Within r²SCAN, a Ga atom (bonded to 4 O; to 5 O without the defect; 2.75 Å from the defect) at an O vacancy holding one H (charge -1; as H on metal; the missing O was bonded to 1 In, 1 Ga and 2 Zn; nearest metals Ga at 1.2 Å, Ga at 1.7 Å, Ga at 2.8 Å, Zn at 3.0 Å and In at 3.3 Å) in amorphous InGaZnO4 cooled from the melt at 3 K/ps (remark: not checked against measurements; a learned potential made the glass; it may ionize in a larger cell; metals trap two of the electrons, and in HSE06 such forms are almost never as stable as charge +1; without the cell's charged background, about 0.2 eV higher per unit of positive charge; with the core hole its sign may differ) is found to have an initial-state Ga 1s core-level binding energy shift relative to the Ga average in the defect-free film of -0.01 eV and an initial-state Ga 1s core-level shift (CLS) from the same atom's binding energy in the pristine structure of 0.07 eV.